First-principles data

With r2SCAN+rVV10, we obtain for the Al_W-V_Se defect pair in a free-standing 2H-WSe2 monolayer (remark: such values missed their lab check) a charge-state transition level (2−/−) referenced to the VBM of 2.00 eV, a charge-state transition level (2−/−) under the CBM of -0.30 eV and a (-1/-2) charge transition level relative to the vacuum level of -3.35 eV. Calculations on substitutional defect As_Se in an unsupported 1T-SnSe2 sheet one monolayer thick with HSE06 (remark: the same atoms are lower as another defect; one charge is never the lowest in HSE06 (negative U); such values missed their lab check) yield a charge-state transition level (0/+) referenced to the VBM of 1.15 eV, a charge-state transition level (0/+) under the CBM of 0.38 eV and a (+1/0) charge transition level relative to the vacuum level of -5.43 eV. Calculations on an interstitial ruthenium atom in CdI2-type hafnium disulfide with r2SCAN+rVV10 with HSE06 band edges (remark: a lower state may be missing; less sure for a partly filled d or f shell; a charge may not be stable) yield a charge-state transition level (+/2+) referenced to the VBM of 1.47 eV, a charge-state transition level (+/2+) under the CBM of 0.38 eV, a charge-state transition level (0/+) referenced to the VBM of 1.56 eV, a charge-state transition level (0/+) under the CBM of 0.30 eV, a charge-state transition level (−/0) referenced to the VBM of 1.57 eV and a charge-state transition level (−/0) under the CBM of 0.28 eV. Calculations on an excess Mo atom in non-crystalline Na2Si2O5 (mean over cells' lowest sites) with r2SCAN (remark: not checked against measurements; a learned potential made the glass) yield a charge-state transition level (2+/3+) referenced to the VBM of 1.65 eV, a charge-state transition level (+/2+) referenced to the VBM of 2.80 eV and a charge-state transition level (0/+) referenced to the VBM of 2.96 eV. Calculations on an interstitial tantalum atom in zircon (ZrSiO4) with HSE06 (remark: a lower state may be missing; spin-orbit coupling matters here, and is left out; less sure for a partly filled d or f shell; a charge may not be stable; the host's gap may be too narrow; this method missed its lab check) yield a charge-state transition level (3+/4+) referenced to the VBM of 2.92 eV and a charge-state transition level (3+/4+) under the CBM of 3.54 eV. Calculations on a barium atom occupying an indium lattice site in indium gallium zinc oxide (R3m) with DD-RSH-CAM (remark: the host's gap may be too wide; this method missed its lab check) yield a charge-state transition level (−/+) referenced to the VBM of 1.94 eV and a charge-state transition level (−/+) under the CBM of 2.54 eV. With r2SCAN with HSE06 band edges, we obtain for a manganese atom occupying a gallium lattice site in Ga7AlAs8 (F-43m) (an ordered alloy, on the 4a site with 4 As neighbours at a mean 2.46 Å) (remark: spin-orbit coupling matters here, and is left out; less sure for a partly filled d or f shell; this method missed its lab check) a charge-state transition level (−/0) referenced to the VBM of 0.29 eV and a charge-state transition level (−/0) under the CBM of 1.20 eV. With PBEsol on r2SCAN geometries, we obtain for an extra Sr atom in porous organosilicate dielectric (SiCOH) with 2 CH3 : 3 Si (mean over cells' lowest sites) (remark: not checked against measurements; the glass is a bond-switching model) a charge-state transition level (0/2+) referenced to the VBM of 3.33 eV. With HSE06, we obtain for Al on Zr's site next to W on Hf's site in HfZrO4 (Pc) (an ordered alloy, in its lowest form at each charge) (remark: its two charges lie on unlike sites or axes; not checked against measurements) a charge-state transition level (−/0) referenced to the VBM of 3.77 eV, a pressure coefficient of the (0/-1) transition level relative to the valence band maximum of 22 meV/GPa and a d(E_C − E_T)/dp, 0/-1 level of -11 meV/GPa. Calculations on Nb on Mg's site in MgO (Fm-3m) (net spin 0 μB at charge +3 and 1 μB at charge +2) with r2SCAN (remark: this method missed its lab check) yield a charge-state transition level (2+/3+) referenced to the VBM of 1.98 eV and a charge-state transition level (2+/3+) under the CBM of 3.71 eV. Calculations on an adatom of Ta on free-standing monolayer 2H-MoS2 with r2SCAN+rVV10 + SOC (remark: the adatom has sunk in, nearly as a split interstitial; the same atoms are lower as another defect; such values missed their lab check) yield a charge-state transition level (−/0) referenced to the VBM of 1.77 eV, a charge-state transition level (−/0) under the CBM of -0.04 eV and a (0/-1) charge transition level relative to the vacuum level of -4.35 eV. With HISS, we obtain for a molybdenum atom occupying a silicon lattice site in 3C-silicon carbide (net spin 0 μB at charge +2 and 1 μB at charge +1) (remark: this method missed its lab check) a charge-state transition level (+/2+) referenced to the VBM of 0.67 eV and a charge-state transition level (+/2+) under the CBM of 2.08 eV. With HSE06, we obtain for an antimony atom occupying a zinc lattice site in MgZnSe2 (P-4m2) (an ordered alloy) (remark: a charge may not be stable; the host's gap may be too narrow) a charge-state transition level (2+/3+) referenced to the VBM of 0.03 eV and a charge-state transition level (2+/3+) under the CBM of 2.92 eV. Calculations on a lanthanum atom occupying a calcium lattice site adjacent to a lanthanum atom occupying a calcium lattice site in calcium fluoride (Fm-3m) (in its lowest form at each charge) with r2SCAN (remark: the spin is unsure; not checked against measurements) yield a charge-state transition level (0/+) referenced to the VBM of 6.78 eV, a pressure coefficient of the (+1/0) transition level relative to the valence band maximum of 13 meV/GPa and a d(E_C − E_T)/dp, +1/0 level of 54 meV/GPa. Experiment gives AlSb (F-43m) a defect level below the conduction band of 0.147 eV (for Se, donor). With DD-RSH-CAM, we obtain for a selenium atom occupying an antimony lattice site in aluminum antimonide (F-43m) (remark: spin-orbit coupling matters here, and is left out; this method missed its lab check) a charge-state transition level (0/+) referenced to the VBM of 1.55 eV and a charge-state transition level (0/+) under the CBM of 0.24 eV. With rev-vdW-DF2, we obtain for substitutional defect Mn_Pt in an unsupported 1T-PtSe2 sheet one monolayer thick (remark: such values missed their lab check) a charge-state transition level (−/0) referenced to the VBM of 1.53 eV, a charge-state transition level (−/0) under the CBM of -0.23 eV, a (0/-1) charge transition level relative to the vacuum level of -4.33 eV, a charge-state transition level (2−/−) referenced to the VBM of 2.26 eV, a charge-state transition level (2−/−) under the CBM of -0.96 eV and a (-1/-2) charge transition level relative to the vacuum level of -3.60 eV. With HSEsol, we obtain for an osmium atom occupying a zinc lattice site in wurtzite zinc oxide (in its lowest form at each charge) (remark: the spin is unsure; not checked against measurements) a charge-state transition level (+/2+) referenced to the VBM of 2.47 eV, a pressure coefficient of the (+2/+1) transition level relative to the valence band maximum of -16 meV/GPa and a d(E_C − E_T)/dp, +2/+1 level of 30 meV/GPa. With r2SCAN with HSE06 band edges, we obtain for a rhenium atom occupying a beryllium lattice site in α-beryllium oxide (remark: spin-orbit coupling matters here, and is left out; less sure for a partly filled d or f shell; an unsure finite-size correction; the host's gap may be too narrow) a charge-state transition level (2+/3+) referenced to the VBM of 2.25 eV, a charge-state transition level (2+/3+) under the CBM of 7.32 eV, a charge-state transition level (+/2+) referenced to the VBM of 3.43 eV and a charge-state transition level (+/2+) under the CBM of 6.13 eV. Calculations on an excess Ag atom in non-crystalline Al3O3N (mean over cells' lowest sites) with r2SCAN (remark: not checked against measurements; a learned potential made the glass; charge or spin leaves the guest in some cells) yield a charge-state transition level (+/2+) referenced to the VBM of 0.31 eV. Calculations on an interstitial tantalum atom in zinc-blende gallium arsenide (F-43m) (net spin 2 μB at charge +1 and 1 μB at charge 0) with r2SCAN (remark: one charge would lose its carrier to a band; this method missed its lab check) yield a charge-state transition level (0/+) referenced to the VBM of 1.02 eV and a charge-state transition level (0/+) under the CBM of -0.07 eV. Calculations on a hafnium atom occupying a niobium lattice site in zeta-niobium pentoxide with HSE06 (remark: spin-orbit coupling matters here, and is left out; less sure for a partly filled d or f shell; the host's gap is unsure) yield a charge-state transition level (−/+) referenced to the VBM of 1.09 eV and a charge-state transition level (−/+) under the CBM of 2.99 eV. Calculations on an oxygen self-interstitial in ferroelectric orthorhombic hafnium oxide (net spin 0 μB at charge +2 and 1 μB at charge +1, in a metastable form at charge +2) with HISS (remark: one charge is never the lowest (negative U); the host itself traps this carrier about as well; this method missed its lab check) yield a charge-state transition level (+/2+) referenced to the VBM of 0.83 eV and a charge-state transition level (+/2+) under the CBM of 6.14 eV. With r2SCAN with HSE06 band edges, we obtain for Bi on Al's site in Al7BN8 (Cm) (an ordered alloy, on the 4b site with 4 N neighbours at a mean 1.88 Å) (remark: spin-orbit coupling matters here, and is left out; the host's gap may be too narrow) a charge-state transition level (+/2+) referenced to the VBM of 1.62 eV, a charge-state transition level (+/2+) under the CBM of 3.47 eV, a charge-state transition level (0/+) referenced to the VBM of 2.12 eV and a charge-state transition level (0/+) under the CBM of 2.97 eV. Calculations on an oxygen vacancy defect adjacent to a nitrogen atom occupying an oxygen lattice site in alpha-alumina (net spin 1 μB at charge 0 and 0 μB at charge -1) with HISS (remark: this method missed its lab check) yield a charge-state transition level (−/0) referenced to the VBM of 5.42 eV and a charge-state transition level (−/0) under the CBM of 4.03 eV.